When Zr3Cd3O (space group Fd-3m, No. 227) (compare: mixture) is calculated with LDA, the V_0 (LDA) is 17.36 Å³ per atom and the LDA-calculated formation enthalpy ΔH_f at 0 K is -0.977 eV per atom. When Hf36AgSi17C18 (space group P-6m2) (no spin) is calculated with r2SCAN, the atomic volume is 15.5 Å³ per atom. When a (01-12)-oriented surface of delafossite CuGaO2 is calculated with r2SCAN+rVV10, the surface formation energy is 1.07 J/m². When the (212) surface of Li6Nb2O7 (space group P-1) is calculated with r2SCAN, the surface formation energy is 0.86 J/m².